First-principles data

| crystal | space group | case | theory | calculated band gap [eV] |
|---|---|---|---|---|
| Nb3 V1 | Cmcm, no. 63 | ε_[001] = -1%, uniaxial | BEEF-vdW | 0.00 |